{"compound": "SrSbBiO6", "space_group": "P312", "method": "r²SCAN", "lattice parameter a [angstrom]": 5.434, "c [angstrom]": 5.375, "crystal density [g cm⁻³]": 6.213, "avg. NN distance r_NN [angstrom]": 2.074, "minimum distance from Bi to its nearest neighbors [angstrom]": 2.107, "d_max from Bi to its first coordination shell [angstrom]": 2.107}
{"compound": "Ta-Ir compound TaIr", "space_group": "Pnma, #62", "method": "r²SCAN", "lattice parameter a [angstrom]": 5.295, "lattice constant b [angstrom]": 4.463, "c [angstrom]": 5.495, "crystal density [g cm⁻³]": 19.09, "avg. NN distance r_NN [angstrom]": 2.653}
{"compound": "platinous sulfide (PtS)", "space_group": "P42/mmc, #131", "method": "r²SCAN", "lattice parameter a [angstrom]": 3.495, "c [angstrom]": 6.111, "crystal density [g cm⁻³]": 10.10, "avg. NN distance r_NN [angstrom]": 2.321, "average distance from S to its 4 nearest neighbors [angstrom]": 2.321, "expt.": "a = 3.469, c = 6.109 Å (tetragonal, B17), density = 10.04 g/cm³ (cooperite, tetragonal)"}
{"compound": "Hf-Zr-Pt-Zn compound HfZr2Pt3Zn3", "space_group": "Amm2, #38", "method": "r²SCAN", "lattice parameter a [angstrom]": 3.516, "lattice constant b [angstrom]": 12.35, "c [angstrom]": 7.163, "crystal density [g cm⁻³]": 12.20, "avg. NN distance r_NN [angstrom]": 2.674}